Computed values

## Ag3ZnAl6 in P-3m1, #164
SevenNet-l3i5 (machine-learned potential) results
remark: doubtful: the cell is unstable against strain in DFT
bulk modulus: 81 GPa

## Sr3CaCl4Br4 in Cm, #8
SevenNet-l3i5 (machine-learned potential) results
bulk modulus: 19 GPa

## Hf4N4At3Br in Fmm2, #42
rVV10 results
volume: 25 Å³/atom

## Ca2SnS3 in P-3m1, #164
PBEsol results
bulk modulus: 61 GPa